Ta(CH₃)₂(NH₂)Cl₂ adsorbed on the N termination of epsilon-TaN(101̄1)
functional: rev-vdW-DF2
remark: some starts fell apart, so it may be short-lived
longest tantalum-carbon bond length in the adsorbate: 2.29 Å
C–H bond distance in the adsorbate: 1.15 Å
longest tantalum-chlorine bond length in the adsorbate: 2.67 Å
Ta–N bond distance in the adsorbate: 2.21 Å